First-principles data

Crystal & Symmetry & System & Functional & Remark & Result \\
\hline
a-Y$_2$O$_3$ & - & one Ar atom, at one cell's bottleneck, in a ring of 5 Y and 5 O atoms, centred 1.91 Å from the nearest atom of the undisturbed glass, closest contact Ar to O 2.38 Å, at the transition state & r²SCAN+rVV10 & a learned potential made the glass; bonds of the glass change & harmonic vibrational frequency of the guest's highest mode with the glass atoms frozen 330 1/cm; 2nd highest harmonic frequency of the guest (host atoms fixed) 220 1/cm \\
clean ($\bar{1}$11)-oriented monoclinic ZrO$_2$ surface & - & intact adsorbed SiH2I2, coverage 0.75 per nm² & r²SCAN on r²SCAN+rVV10 geometries & partly dissociated, with a bond stretched by over 18%; at best metastable, as a reacted form is lower & adsorbate-induced vacuum level shift relative to the adsorbate-free surface 0.27 eV \\
protonolysis reaction Ti(OH)$_2$F$_2$(g) + H$_2$O(g) → Ti(OH)$_3$F(g) + HF(g) & - & - & PBE0-D3(BJ)//ωB97X-D3(BJ) & the same calculation in ωB97M-V missed its lab check on activation energies; the saddle lies below the separated products & activation enthalpy ΔH‡ at 298 K for the singlet pathway from isolated reactants 26.8 kJ mol⁻¹ \\
gaseous InMe2Ph & - & name: dimethyl(phenyl)indium & G0W0@ωB97X-D3(BJ)//ωB97X-D3(BJ) & not checked against measurements & BE of occupied level 14 (levels counted from the highest, degeneracies grouped) 21.4 eV; BE of occupied level 15 (levels counted from the highest, degeneracies grouped) 23.0 eV; BE of occupied level 16 (levels counted from the highest, degeneracies grouped) 23.4 eV; BE of occupied level 17 (levels counted from the highest, degeneracies grouped) 23.7 eV; BE of occupied level 18 (levels counted from the highest, degeneracies grouped) 23.8 eV; BE of occupied level 19 (levels counted from the highest, degeneracies grouped) 23.8 eV \\
V_P-F complex near the interface of Al$_2$O$_3$ on In-terminated InP(001) & - & 2.0 Å into the InP from interface 1, the upper cation-terminated (001) face of InP against Al2O3 & HSE06 hybrid DFT & one site in one model; shallow levels aren't counted; includes a wider rearrangement of the stack; its depth differs with its charge & thermodynamically stable charge state for E$_F$ at the InP valence band maximum 2 e; lowest-energy charge state with the Fermi level at the InP CBM 0.00 e \\
H-transfer step from adsorbed CH$_3$N(C)CHCH(O)N(CH$_2$)CH$_3$ to the Co(0001) surface, CH$_3$N(C)CHCH(O)N(CH$_2$)CH$_3$* → CH$_3$N(C)CHCH(O)N(CH)CH$_3$* + H* & - & - & RPBE//rev-vdW-DF2 & - & activation barrier relative to the adsorbed reactant 0.77 eV \\
the reaction CH3CH(CH3)OH* → CH3CH(CH2)OH* + H* on Rh(111) precovered with 2.5 Me-amd per nm² & - & 1.57 nm² cell, Me-amd: N,N'-dimethylacetamidinate & harmonic transition-state theory on RPBE//rev-vdW-DF2 & may be too fast, as any rise to the separated fragments isn't counted; the reactant is unbound in this method, so this means little & log10 of the rate constant of the forward reaction in s⁻¹ at 200 °C 0.1; log10 of the rate constant of the forward reaction in s⁻¹ at 300 °C 2.2; log10 of the rate constant of the forward reaction in s⁻¹ at 400 °C 3.6 \\
MoO$_2$Cl$_2$ adsorbed on silicon-terminated Mo$_3$Si(110) after deposition of 8.9 at./nm² of silicon & - & 1.35 nm² cell & rev-vdW-DF2 & this method missed its lab check on clean surfaces; an adsorbed state may be short-lived; it may split as it lands & ΔΔE_ads vs. clean surface (positive = weaker binding) 0.43 eV \\
near-interface Ga vacancy in a pseudomorphic Al$_{0.25}$Ga$_{0.75}$N/GaN(0001) heterostructure & - & 1.6 Å into the GaN from interface 2, the N face, (000-1), of GaN against Al0.25Ga0.75N, at a site bonded to 4 N & HSE06 hybrid DFT & one site in one model; a metastable level; the defect moves or rebonds away from this site; a broken-symmetry spin state; this method missed its lab check & +2/+1 CTL relative to the GaN VBM 0.89 eV; trap depth below the GaN conduction band edge, +2/+1 transition 2.32 eV; +2/+1 CTL relative to the Al$_{0.25}$Ga$_{0.75}$N VBM 1.09 eV; trap depth below the Al$_{0.25}$Ga$_{0.75}$N conduction band edge, +2/+1 transition 2.63 eV \\
hexagonal La$_2$O$_3$ & - & H$_{i}$–Ge$_{La}$ complex, charge +1, spin 1/2, about Cs symmetry, nucleus: La with 7 O at 2.34 to 2.68 Å, 3.46 Å from the atom with the most spin, mean of 2 alike & HSE06 hybrid DFT & this charge is never the stable one & N↑ − N↓ in the atom's Voronoi cell 0.005 electrons; N$_d$↑ − N$_d$↓ in the atom's PAW sphere 0.002 electrons; f-orbital spin population in the atom's PAW sphere 0.001 electrons \\
(101) surface of α-cristobalite SiO$_2$ with 4.9 Q³ silanols per nm² & - & reaction O-H* + O-SiH3* → (O)2SiH2* + H2 (later ligand exchange; following O-H* + SiH3(NiPr2) → O-SiH3* + HNiPr2; the grafted Si is bonded to one O of the surface), 1.63 nm² cell & r²SCAN+rVV10 & - & vacuum-aligned highest occupied eigenvalue of the initial slab -8.12 eV; E$_{LUMO}$ of the slab vs. vacuum (before the step) -1.52 eV; surface-normal dipole of the simulation cell at the TS minus that of the surface before reaction (positive outwards) -0.14 e Å \\
amorphous oxide of Ga and Zn in the atomic ratio 2:1 & - & Ga atom (bonded to 5 O; 3.05 Å from the defect) at interstitial H (charge -1; as a hydroxyl; nearest metals Ga at 2.4 Å, Ga at 2.6 Å, Ga at 2.8 Å, Ga at 2.9 Å and Ga at 3.1 Å) & r2SCAN meta-GGA & not checked against measurements; a learned potential made the glass; metals trap two of the electrons; without the cell's charged background, about 0.2 eV higher per unit of positive charge; with the core hole its sign may differ & initial-state Ga 1s binding energy relative to the average for gallium in the defect-free film 0.14 eV; initial-state Ga 1s core-level binding energy shift relative to the same atom in the defect-free structure 0.10 eV \\
zinc-blende ZnS & #216 & S$_{Zn}$, net spin 0 μB at charge +2 and 1 μB at charge +1 & r2SCAN meta-GGA & the spin is unsure; one charge would lose its carrier to a band; such values missed their lab check & structural relaxation energy of the q = +2 state from the atomic positions of the q = +1 state 0.25 eV; Huang–Rhys factor in charge state +2, starting from the geometry of charge state +1 9.7; ħΩ (charge +2, +2/+1 configuration coordinate) 21 meV; structural relaxation energy of the q = +1 state from the atomic positions of the q = +2 state 0.40 eV; Huang–Rhys factor in charge state +1, starting from the geometry of charge state +2 16; ħΩ (charge +1, +2/+1 configuration coordinate) 22 meV \\
pristine iridium (111) substrate & - & C atom (bonded to 2 H, N and C; one of 4 alike) of intact adsorbed SiH2(NEt2)2, coverage 0.63 per nm² & r²SCAN on r²SCAN+rVV10 geometries & at best metastable, as a reacted form is lower & Bader effective charge of carbon in the ground state 0.42 e; Bader atomic charge q(C) in the core-hole final state, hole charge counted -0.74 e; Bader electron gain ΔN of the adsorbate in response to core ionization (overestimates the transferred charge) 0.46; spread of the C 1s initial-state shifts across like atoms (highest minus lowest) 0.59 eV \\
SiMe3(NMe2) adsorbed on AlN(10-10), with one F on each top Al and one H on each top N & - & coverage 1.08 per nm², intact & r²SCAN+rVV10 & - & closest-contact distance between adsorbate H and surface F atoms not bonded to each other 2.44 Å; maximum adsorption-induced Si–C bond length change 0.014 Å \\
Mg_3 supported on β-Si$_3$N$_4$ (10$\bar{1}$0) with 4.5 NH$_2$ per nm² and 4.5 NH per nm² & - & lowest flat-lying form & r²SCAN+rVV10 & the flat form isn't level & minimum Mg–Mg distance within the cluster 3.04 Å; nearest-neighbour distance to surface N 2.16 Å; Q$_{Bader}$ of the cluster 0.32 e; total Hirshfeld spin moment of the cluster 0.1 μB; E$_{adh}$, frozen free-cluster reference (positive = bound) 1.61 eV \\